Calculated properties

A substitutional germanium atom paired with a nitrogen interstitial defect (Ge_Si–N_i) in diamond cubic Si (total magnetization (μB): 1 for q = 0, 0 for q = -1, metastable minimum for q = 0) was studied in HISS (remark: this method missed its lab check), where its transition level above valence band (0/-1) equals 0.54 eV and its transition level below conduction band (0/-1) equals 0.89 eV.
Germanium at the silicon position paired with sulfur at the carbon position (GeSi–SC) in 4H-SiC (on the hexagonal C and hexagonal Si sites, net moment 1 μB at charge +1 and 0 μB at charge 0) was studied in HSE06 (remark: the pair isn't bound at some charges), where its transition level above valence band (+1/0) equals 2.77 eV and its transition level below conduction band (+1/0) equals 0.37 eV.